{"formula": "Ti2NiAl", "sg": "I4/mmm", "case": "(100) surface, 6.2 Å film", "xc": "GGA-PBEsol", "work function [eV]": 4.20}
{"formula": "LaZn4 (100) surface", "sg": "#63", "case": "6.2 Å film", "xc": "r²SCAN", "work function [eV]": 3.77}
{"formula": "Ag2Cu3", "case": "film, in (101) orientation,, about 8 Å thick", "xc": "vdW-DF-cx", "work function [eV]": 4.30}
{"formula": "Fe6PdNi5 (010) surface", "sg": "#65", "case": "10.6 Å film", "xc": "GGA-PBEsol", "work function [eV]": 4.71}
{"formula": "Sc3CuZn3Si2 (10-10) surface", "sg": "#189", "case": "11.1 Å film", "xc": "HSE", "work function [eV]": 3.42}
{"formula": "NbW4S5Se5", "case": "As substituting for Se (site 1 of 5) in a sheet, 1 in 10", "xc": "GGA-PBEsol", "remark": "doubtful", "work function [eV]": 5.53}
{"formula": "AuCuSn2", "sg": "R-3", "case": "(11-20) surface, 11.0 Å film", "xc": "GGA-PBEsol", "work function [eV]": 4.38}
{"formula": "RuIr2Cu2Al4 (100) surface", "sg": "#119", "case": "6.1 Å film", "xc": "GGA-PBEsol", "work function [eV]": 4.38}
{"formula": "CsCl-type OsAl (110) surface", "case": "8.5 Å film", "xc": "EV93", "work function [eV]": 4.38}
{"formula": "HoPO4", "case": "film, in (110) orientation,, about 10 Å thick, with S for the outermost O", "xc": "GGA-PBEsol", "work function [eV]": 5.73}
{"formula": "TaNb2C2 (11-20) surface", "sg": "#166", "case": "6.3 Å film", "xc": "HSE", "work function [eV]": 3.31}
{"formula": "HfZrTi2N4 (110) surface", "sg": "#99", "case": "8.8 Å film", "xc": "DFT-LDA", "work function [eV]": 2.52}